Formula	Symmetry	Case	Theory	Remark	Result
cubic ordered Cd$_{0.25}$Zn$_{0.75}$Te	No. 215	B$_\text{i}$	r2SCAN+rVV10	with the framework broken	binding energy E$_{b}$ of one inserted B atom -4.11 eV
orthorhombic Sc$_{3}$Sb$_{2}$Te	No. 71	B$_\text{i}$	r2SCAN+rVV10	-	binding energy E$_{b}$ of one inserted B atom -2.41 eV; partial atomic volume of a single added B atom 7.5 Å^3; difference in total cell magnetic moment (with minus without one interstitial B atom) 0.00 μB